DFT results

According to GGA-PBE, a (11-20)-oriented surface of CdS3Te2Zn4 (space group R3m, #160) (film 8.3 angstroms in thickness) has an average nearest-neighbor distance of 2.391 Å, an extent of the slab's atomic coordinates along the surface normal of 7.205 Å and a minimum distance between any two atoms of 2.263 Å.
According to PBE+D3(BJ), a Zr atom occupying a Hf lattice site (next to 4 S and 2 Se) in HfSSe (space group P2/m, #10) ((100) biaxial strain ε = -3% ({0001} in hexagonal indices), substitution fraction 1/8) has a ΔE_sub of 0.10 eV.
According to r²SCAN, a (010)-oriented surface of TaNbO5 (tantalum niobium oxide) (space group Cm, #8) (film 7.7 angstroms in thickness) (remark: doubtful: it includes the strain energy of another functional's geometry) has a surface energy σ of 0.78 J/m^2.
According to HSE, a 2D slab of P-gold(I) bromide (1 layer thick) has a calculated bandgap of 2.99 eV.
According to GGA-PBE, CuBiO3 (space group R-3c) has a formation energy from the elements of -0.70 eV per atom.
At the PBE+D3(BJ) level, Mo3S4Se4W (space group P3m1, #156) shows a lattice parameter a of 3.212 Å and a lattice parameter c of 24.87 Å.
At the optB88-vdW level, a (010)-oriented surface of YSc3InN5 (yttrium scandium indium nitride) (space group Imm2, #44) (film 9.2 angstroms in thickness) (remark: doubtful: it includes the strain energy of another functional's geometry) shows a surface energy σ of 1.22 J/m^2.
At the vdW-DF-cx level, Mo12IrRhNi2 intermetallic (space group Fm-3, #202) shows a mean atomic volume of 14.7 Å³ per atom.
At the r²SCAN level, a (001)-oriented surface of SrAg2Hg intermetallic (space group Cmcm, #63) (film 7.5 angstroms in thickness) (remark: doubtful: it includes the strain energy of another functional's geometry) shows a surface energy σ of 0.75 J/m^2.
At the GGA-PBEsol level, a Pt atom occupying a Fe lattice site (8-fold site) in Fe5Rh4Co intermetallic (space group P4/m, #83) (dopant: Pt, 20%) shows a net spin magnetic moment per cell of 17.26 Bohr magnetons and a largest on-site spin moment of 3.062 Bohr magnetons.
At the SCAN level, a neutral Ge-on-Si antisite defect (site 1 of 2) in Ge9Si2Sn (space group P3m1, #156) (36-atom host supercell, chemical potentials taken from the elemental phases) (remark: doubtful: it includes the strain energy of another functional's geometry) shows a defect formation energy of -0.11 eV.
At the GGA-PBE level, the (11-20) surface of WTi3C4 (space group R-3m) (6.1 Å film) shows a DOS within ~0.2 eV of EF of 0.408 states/eV per atom.
According to GGA-PBEsol, a Cr atom occupying a W lattice site (site 2 of 2) in W3MoSe8 (tungsten molybdenum selenide) (space group P-6m2, #187) (1 in every 9 substituted) (remark: doubtful: it includes the strain energy of another functional's geometry) has a ΔE_sub of 0.32 eV.
At the r²SCAN level, AlInGa4As6 (aluminum indium gallium arsenide) (space group Cm, #8) shows an average electron effective mass of 0.06 m_0.
At the GGA-PBEsol level, LaY3Al4O12 (lanthanum yttrium aluminum oxide) (space group Im-3m, #229) shows an average electron effective mass of 0.47 m_0.
According to AM05, CIn4N15Sc8Y4 (space group Fmm2, #42) (remark: doubtful) has a largest on-site spin moment of 0.005 Bohr magnetons.
According to MACE-MPA-0+D3(BJ) (machine-learned potential), Sr3ZrTi2O9 (space group P-3m1) has a bulk modulus B of 170 GPa.
According to HSEsol, a (100)-oriented surface of tantalum arsenide (space group I41md, #109) (film 3.4 angstroms in thickness) has a calculated bandgap of 0.44 eV.
According to r²SCAN, WRuIr2O8 (space group Cmmm) has a DOS within ~0.4 eV of EF of 0.328 states/eV per atom.
At the GGA-PBE level, a (11-20)-oriented surface of In2PSb (space group R3m, #160) (film 8.9 angstroms in thickness) shows an average nearest-neighbor distance of 2.635 Å, an extent of the slab's atomic coordinates along the surface normal of 7.771 Å and a minimum distance between any two atoms of 2.551 Å.
According to GGA-PBE, the (100) surface of Ni2InSb (space group Pmn21) (3.8 Å film) has an average nearest-neighbor distance of 2.395 Å, an extent of the slab's atomic coordinates along the surface normal of 3.287 Å and a minimum distance between any two atoms of 2.294 Å.
At the GGA-PBE level, a Zr atom occupying a W lattice site (site 2 of 3) in W3MoB8 (tungsten molybdenum boride) (space group P3m1, #156) (dopant: Zr, 16.7%) (remark: doubtful: the average over energy may be far from the value at the Fermi level itself, and can even change the other way) shows a DOS within ~0.4 eV of EF of 0.262 states/eV per atom.
At the vdW-DF-cx level, a (001)-oriented surface of HfZrN2 (hafnium zirconium nitride) (space group I41/amd, #141) (film 9.0 angstroms in thickness) shows a work function Φ of 1.95 eV.
At the r²SCAN level, N2OZr2 (space group Cm, #8) (remark: doubtful: it includes the strain energy of another functional's geometry) shows a formation energy from the elements of -2.38 eV per atom.